First-principles data

r²SCAN predicts that orthorhombic ScZnGaGe in Pmmm has a real part of the relative permittivity at 633 nm of -12 and an Im(ε) at 633 nm of 29.